With r²SCAN+rVV10, we obtain for a 4-layer stack of WS2 in AbA BaB AbA BaB stacking (sites lettered from the bottom, anions in capitals) a lattice constant (fixed at the monolayer value) of 3.173 angstrom.

Calculations on a C atom (bonded to N and 2 C; C-N 1.35 Å, C-C 1.40 to 1.41 Å) of intact adsorbed benzotriazole on Al2O3(0001) (α phase, clean surface) (0.73 nm⁻² coverage) with r²SCAN on r²SCAN+rVV10 geometries yield a net Bader charge of the carbon atom in the ground state of 0.31 e, a q_Bader(C) with the core hole (hole charge included) of -0.77 e and an adsorbate Bader electron gain in the core-hole state (overstates charge transfer) of 0.10.

With ωB97M-V/SMD//B3LYP-D4, we obtain for the second transition state in the aqueous cleavage of the Si-O bond of SiF3-OSi(OH)3 (a cluster model of SiO2) by HF with HCl (3 further explicit waters, etchant at 1 mol/L, its parts already together, associative path; at this point: Si-O forms and H transfer) a WBI(Si–O_leaving) of 0.57, an intrinsic atomic orbital (IAO) charge on the Si center of 2.04 e, an IAO charge on the leaving O of -0.99 e and a Wiberg bond order (WBO) of the forming silicon–oxygen bond of 0.07.

Calculations on gaseous SiF2(NEtMe) (name: (ethylmethylamido)difluorosilicon) with ωB97M-V//ωB97X-D3(BJ) yield a Si 3s contribution to the orbital from which the electron is removed in vertical ionisation of 29 %, a Si 3p contribution to the orbital from which the electron is removed in vertical ionisation of 26 %, a N 2p contribution to the orbital from which the electron is removed in vertical ionisation of 21 %, a F 2p contribution to the orbital from which the electron is removed in vertical ionisation of 10 %, a fraction of the orbital vacated by vertical ionization not spanned by the occupied free-atom shells of 6 % and a r.m.s. radius of the orbital that loses an electron on vertical ionisation of 1.8 angstrom.

With LAK, we obtain for LaCu2Sn2 (P4/nmm) (relaxed using the r2SCAN functional) a Fermi velocity averaged over the Fermi surface of 7.13 ×10⁵ m/s.

Calculations on gaseous H2SO4 (name: sulfuric acid) with CCSD(T)//ωB97X-D3(BJ) (remark: not checked against measurements) yield an AEA (anion consists of loosely bound fragments) of 1.87 eV and a VDE of the anion (dissociated into weakly bound fragments) of 3.98 eV.

Calculations on the gas-phase dissociative ionization e⁻ + Hf(NEtMe)3 → Hf(NEtMe)2⁺ (rearranged) + NEtMe + 2 e⁻ with r²SCAN-D4//ωB97X-D3(BJ) (remark: not checked against measurements) yield a reaction threshold energy from thermochemistry at 0 K of 8.90 eV.

With DD-PBE0, we obtain for N_O in a-InGaZnO4 (cooling rate 3 K/ps) (at an O site with original Ga–O bond lengths of 1.89, 1.89 and 1.92 Å, EF at the CBM, referenced to ½N2 and ½O2) (remark: a learned potential made the glass; not checked against measurements, and a related check on crystals missed; one site in one model; includes a lasting rearrangement of the glass) a ΔEf (charge +1) of 5.49 eV.

With LAK on r²SCAN geometries, we obtain for an O atom (neighbours Ga at 1.84 Å (which has 4 O), Ga at 1.92 Å (4 O), Zn at 2.03 Å (4 O); 2.14 Å from the defect) at an O vacancy (charge 0; the missing O was bonded to 1 In, 2 Ga and 1 Zn; nearest metals Ga at 1.6 Å, In at 1.7 Å, Ga at 2.1 Å, Zn at 2.5 Å and Zn at 3.6 Å) in amorphous InGaZnO_x (In/Ga/Zn molar ratio 1/2/1) (remark: such values missed their lab check; a learned potential made the glass) a ¹⁷O C_Q of 5.62 MHz and an EFG asymmetry parameter η of 0.61.

Calculations on the aqueous-phase attack of the H2F3⁻ ion that cleaves the Si–N bond of Si(NH2)3-N(SiH3)2 (a cluster representing silicon nitride) (associative attack at 1 molar etchant, with 3 more water molecules included explicitly) with r²SCAN-D4/SMD//B3LYP-D4 (remark: this method missed its lab check; probably overstates the barrier, as another protonated group would leave first; ωB97M-V's Si-N barriers are far below those from measured etch rates) yield a Gibbs free energy of activation ΔG‡ at 25 °C for the greatest climb from the reactants or any previously reached minimum (whether or not on the path) of 82.1 kJ mol⁻¹ and a lg(k/s⁻¹) per bond from Eyring theory at 25 °C and c(etchant) = 1 mol/L of -1.6.

With PBE0-D3(BJ), we obtain for the gas-phase reaction AlH2(Me-amd) → AlH2(CH3) + CH3NCNCH3 (Me-amd: N,N'-dimethylacetamidinate) (remark: not checked against measurements) an enthalpy of reaction at 298 K of 276.6 kJ mol⁻¹ and an entropy of reaction at 298 K and 1 bar of 199 J/(mol K).

Calculations on the gas-phase ligand exchange TaF5 + Al(CH3)3 → Ta(CH3)F4 + Al(CH3)2F with transition-state theory with Eckart tunneling on ωB97M-V//ωB97X-D3(BJ) (remark: not checked against measurements; in ωB97M-V at 300 °C it's limited by collisions, so only an upper bound; overstated, as the saddle lies below the reactants) yield a log10 of the high-pressure-limit rate constant (cm³ molecule⁻¹ s⁻¹) at 100 °C of -9.5, a log10 of the high-pressure-limit rate constant (cm³ molecule⁻¹ s⁻¹) at 200 °C of -9.5, a log10 of the high-pressure-limit rate constant (cm³ molecule⁻¹ s⁻¹) at 300 °C of -9.5 and a log10 of the high-pressure-limit rate constant (cm³ molecule⁻¹ s⁻¹) at 400 °C of -9.5.